Formula & Symmetry & System & Functional & Remark & Result \\
\hline
BaMg2In2 & I4/mmm & - & HSE06 hybrid DFT & without LO-TO splitting & highest-frequency Γ mode without LO–TO splitting 204 cm⁻¹ \\
AlInAg$_{2}$S$_{2}$Se$_{2}$ & P1, No. 1 & - & HISS & - & calculated minimum direct band gap 2.453 eV; orientationally averaged effective hole mass (harmonic average) 0.563 m_0; Hill shear modulus 19.27 GPa; Hill Young's modulus E$_{H}$ 52.17 GPa; polycrystalline Poisson's ratio ν (Hill average) 0.353; speed of sound (longitudinal, polycrystalline) 4.152 km/s \\
HfCs$_{2}$Cl$_{4}$Br$_{2}$ & I4/mmm, No. 139 & - & DFT-LDA & - & V/N 29.2 Å³ per atom \\
LuCsO$_{2}$ & P6$_{3}$/mmc, No. 194 & - & r2SCAN meta-GGA & - & electron effective mass m* 0.44 m_0 \\
InAu$_{2}$Ca & Fm$\bar{3}$m, No. 225 & - & DFT (PBEsol) & - & elastic constant C$_{44}$ 28.33 GPa; polycrystalline Poisson's ratio ν (Hill average) 0.377; speed of sound (longitudinal, polycrystalline) 3.081 km/s; aggregate shear-wave velocity V$_{S}$ 1.371 km/s; Debye temperature from elastic constants 167.9 K \\
CuNiRhSi & F$\bar{4}$3m, No. 216 & - & DFT (PBEsol) & - & lowest Γ-point phonon frequency excluding acoustic modes (imaginary reported as negative) 182.5 cm⁻¹ \\
ZrLiNaF$_{6}$ & P312, No. 149 & - & PET-MAD-S 1.6 (machine-learned potential) & - & K$_{0}$ 54 GPa \\
WAlO4 & Cmmm & -1.5% uniaxial strain along [001] & r2SCAN+SOC & - & density of states within about 0.2 eV of the Fermi energy 0.168 states/eV per atom \\
Mg2CdZnTe4 & Cm & +0.75% uniaxial strain along [010] & PET-OMat-S (machine-learned potential) & - & V/N 33.8 Å³ per atom \\
Ga$_{2}$MgSe$_{2}$Te$_{2}$ & C2, No. 5 & - & HSE06 hybrid DFT & - & calculated energy gap 2.31 eV \\
GaAlAs2 & P3m1 & +0.5% biaxial strain in the (0001) plane & TASK & - & calculated energy gap 1.70 eV \\
RhPd$_{3}$ & Pm$\bar{3}$m, No. 221 & lattice parameters set to Pd$_{3}$Ag values & HSE06 hybrid DFT & doubtful & average Fermi velocity 2.874 10⁵ m/s \\
Cd2HgS2Te & P3m1 & - & HSE06 hybrid DFT & - & calculated minimum direct band gap 0.204 eV \\
AlCa$_{2}$NaS$_{4}$ & I$\bar{4}$2m, No. 121 & - & vdW-DF3-opt2 & - & electron effective mass m* 0.30 m_0 \\
CaOF & C2/m & - & DFT (PBEsol) & - & Hill shear modulus 43.38 GPa; Hill Young's modulus E$_{H}$ 112.4 GPa; polycrystalline Poisson's ratio ν (Hill average) 0.295; speed of sound (longitudinal, polycrystalline) 6.806 km/s; aggregate shear-wave velocity V$_{S}$ 3.667 km/s \\
Ba3STe2 & I4/mmm & - & DFT (PBEsol) & - & lowest Γ-point phonon frequency excluding acoustic modes (imaginary reported as negative) 35.80 cm⁻¹ \\
PtAgKF$_{6}$ & P312, No. 149 & - & PET-MAD-S 1.6+D3(BJ) (machine-learned potential) & - & elastic constant C$_{44}$ 12.34 GPa; polycrystalline Poisson's ratio ν (Hill average) 0.392; speed of sound (longitudinal, polycrystalline) 2.516 km/s; aggregate shear-wave velocity V$_{S}$ 1.061 km/s; Debye temperature from elastic constants 137.8 K \\
NaLi2BiBr6 & R-3 & - & PET-OMat-S (machine-learned potential) & - & V/N 30.6 Å³ per atom \\
MgHg$_{4}$Se$_{4}$Te & Imm2, No. 44 & - & MACE-MPA-0 (machine-learned potential) & without LO-TO splitting & highest-frequency Γ mode without LO–TO splitting 251 cm⁻¹ \\
TaAg2Cu3 & P4mm & at 8 GPa & EAM (force field) & doubtful: it relaxed to a cell whose proportions differ from the given one's by over 8% & V/N 13.9 Å³ per atom \\
CoRh$_{2}$Mo$_{3}$ & P$\bar{6}$m2, No. 187 & at 2 GPa & r2SCAN meta-GGA & - & calculated energy gap 0.00 eV \\
Hg$_{2}$OS & Cm, No. 8 & - & DFT (PBEsol) & - & V/N 20.1 Å³ per atom \\
MoZr$_{5}$Si$_{4}$ & P4/m, No. 83 & - & r2SCAN meta-GGA & - & theoretical density 6.160 g/cm^3; mean nearest-neighbour (NN) spacing 2.604 angstrom; unit cell dimension a 6.915 angstrom; unit cell dimension c 3.745 angstrom; ⟨d$_{NN}$⟩ (Mo site, 4-fold coordination) 2.718 angstrom \\
Cr$_{5}$W$_{3}$ & P4/mmm, No. 123 & - & r2SCAN meta-GGA & - & lowest Γ-point phonon frequency excluding acoustic modes (imaginary reported as negative) 74.43 cm⁻¹ \\
Al$_{5}$CuRu$_{4}$ & P4/mmm, No. 123 & - & TPSS & - & density of states within about 0.2 eV of the Fermi energy 0.577 states/eV per atom \\
LuBaO$_{6}$Br & P312, No. 149 & at 6 GPa & DFT (PBEsol) & - & V/N 14.4 Å³ per atom \\
SrBa$_{5}$SSe$_{3}$Te$_{2}$ & Cm, No. 8 & - & AM05 & doubtful: it includes the strain energy of another functional's geometry & formation energy per atom -1.93 eV per atom \\
AlSc$_{2}$Y$_{2}$N$_{5}$ & R3m, No. 160 & - & DFT (PBEsol) & without LO-TO splitting & highest-frequency Γ mode without LO–TO splitting 639 cm⁻¹ \\
Hf3TiC2N2 & Pmm2 & - & BEEF-vdW & - & density of states within about 0.2 eV of the Fermi energy 0.230 states/eV per atom \\
Ni$_{2}$TiCa & P4/mmm, No. 123 & - & r2SCAN meta-GGA & - & unit cell dimension a 3.091 angstrom; unit cell dimension c 6.811 angstrom; theoretical density 5.240 g/cm^3; mean nearest-neighbour (NN) spacing 2.659 angstrom \\
BiCa$_{4}$Te$_{2}$Br & I4/mmm, No. 139 & - & r2SCAN meta-GGA & - & lowest Γ-point phonon frequency excluding acoustic modes (imaginary reported as negative) 53.10 cm⁻¹ \\
Ag$_{2}$SrTe$_{2}$ & I4/mmm, No. 139 & - & HSE06 hybrid DFT & - & V/N 28.0 Å³ per atom \\